Simulation summary

N vacancy plus H close to the interface between Si$_3$N$_4$ and a polar face of Al$_{0.25}$Ga$_{0.75}$N, 1.4 Å inside the a-Si$_3$N$_4$ layer, measured from interface 2 with the N-face (000$\bar{1}$) of Al$_{0.25}$Ga$_{0.75}$N by HSE06 (remark: one site in one model; the passivant doesn't stay bonded at the defect; binding against interstitial H probably comes from the glass's unlike sites, not an attraction; its depth differs with its charge; not checked against measurements) → E$_b$ (>0 bound) vs. interstitial H at 5.7 Å in a-Si$_3$N$_4$, E$_F$ at mid-gap of Al$_{0.25}$Ga$_{0.75}$N 1.34 eV